{"formula": "(11-20) hexagonal NbIrCo surface", "sg": "P63/mmc", "case": "8.4 Å thin film", "xc": "DFT-PBEsol", "electronic DOS in a window of about ±0.2 eV centered on the Fermi energy [states/eV per atom]": 0.896}
{"formula": "(1 0 0) tetragonal Np2Pd2In surface", "sg": "P4/mbm", "case": "7.5 Å thin film", "xc": "MGGAC", "remark": "not the ground state; doubtful", "electronic DOS in a window of about ±0.2 eV centered on the Fermi energy [states/eV per atom]": 0.693}
{"formula": "(1 0 0) orthorhombic TaPt surface", "sg": "Pmma", "case": "11.5 Å thin film", "xc": "DFT (r2SCAN)", "electronic DOS in a window of about ±0.2 eV centered on the Fermi energy [states/eV per atom]": 0.904}
{"formula": "(11-20) rhombohedral TaNiSi surface", "sg": "R-3m", "case": "5.8 Å thin film", "xc": "HSE12s", "electronic DOS in a window of about ±0.2 eV centered on the Fermi energy [states/eV per atom]": 0.508}
{"formula": "PtPdCu2", "case": "(110) film, about 8 Å thick, with Ag for the outermost Cu", "xc": "DFT (LDA)", "electronic DOS in a window of about ±0.2 eV centered on the Fermi energy [states/eV per atom]": 1.039}
{"formula": "(10-10) rhombohedral Hf2AsP surface", "sg": "R-3m", "case": "5.3 Å thin film", "xc": "DFT-PBEsol", "electronic DOS in a window of about ±0.2 eV centered on the Fermi energy [states/eV per atom]": 0.733}
{"formula": "(1 0 0) tetragonal WPt2Ni surface", "sg": "I4/mmm", "case": "5.7 Å thin film", "xc": "hybrid DFT (HSE06)", "electronic DOS in a window of about ±0.2 eV centered on the Fermi energy [states/eV per atom]": 0.767}
{"formula": "(11-20) rhombohedral Rh2Co5 surface", "sg": "R-3m", "case": "5.1 Å thin film", "xc": "DFT-PBEsol", "electronic DOS in a window of about ±0.2 eV centered on the Fermi energy [states/eV per atom]": 1.225, "electron spin polarization in an energy window around EF [%]": -44.59, "largest atomic spin magnetic moment [Bohr magnetons]": 1.978}
{"formula": "(1 1 0) tetragonal Sc2PtSn surface", "sg": "P4/mmm", "case": "9.3 Å thin film", "xc": "DFT-PBEsol", "electronic DOS in a window of about ±0.2 eV centered on the Fermi energy [states/eV per atom]": 0.440}
{"formula": "Y3Ni2CuAl3", "case": "(10-10) film, roughly 12 angstroms thick, using the ordered phase's crystallographic axes", "xc": "HSE12", "electronic DOS in a window of about ±0.2 eV centered on the Fermi energy [states/eV per atom]": 0.566}
{"formula": "ScTi2PtN", "sg": "I4/mcm", "case": "(100) surface, 5.7 Å film", "xc": "r²SCAN+SOC", "electronic DOS in a window of about ±0.2 eV centered on the Fermi energy [states/eV per atom]": 0.736}
{"formula": "(1 1 0) tetragonal Sc5RhAu4 surface", "sg": "P4/mmm", "case": "7.0 Å thin film", "xc": "DFT (r2SCAN)", "electronic DOS in a window of about ±0.2 eV centered on the Fermi energy [states/eV per atom]": 0.770}
{"formula": "(1 0 0) tetragonal Ni6GeTe2 surface", "sg": "I4mm", "case": "7.4 Å thin film", "xc": "hybrid DFT (HSE06)", "electronic DOS in a window of about ±0.2 eV centered on the Fermi energy [states/eV per atom]": 0.485}
{"formula": "(1 1 0) tetragonal TiRu2Al surface", "sg": "P4/mmm", "case": "8.5 Å thin film", "xc": "DFT (r2SCAN)", "electronic DOS in a window of about ±0.2 eV centered on the Fermi energy [states/eV per atom]": 0.582}
{"formula": "(10-10) rhombohedral Ta3Nb3Pt2 surface", "sg": "R32", "case": "6.3 Å thin film", "xc": "hybrid DFT (HSE06)", "electronic DOS in a window of about ±0.2 eV centered on the Fermi energy [states/eV per atom]": 0.708}
{"formula": "(1 0 0) tetragonal Au2Ag2SnBi surface", "sg": "I4mm", "case": "4.1 Å thin film", "xc": "hybrid DFT (HSE06)", "remark": "doubtful", "electronic DOS in a window of about ±0.2 eV centered on the Fermi energy [states/eV per atom]": 0.345}